compound; case; functional; remark; C_Q(⁷¹Ga) [MHz]
a-InGaZnO4 (cooling rate 3 K/ps); Ga atom (bonded to 4 O at 1.80 to 1.90 Å), defect-free, quenched sample 3; LAK on r2SCAN geometries; "such values missed their lab check; a learned potential made the glass"; -20.8